DFT results

DFT-PBE run on rhombohedral Hf6Pu3C5 (#166) finished: net magnetization = 0.0 μB per atom
DFT-r2SCAN run on orthorhombic Re2VC2 (#63) finished: net magnetization = 0.0 μB per atom
DFT-PBE run on Mg2In2Te5 (C2) finished: net magnetization = 0.0 μB per atom
r²SCAN+rVV10 run on rhombohedral CsI3 (cesium triiodide) (#166) finished: net magnetization = 0.0 μB per atom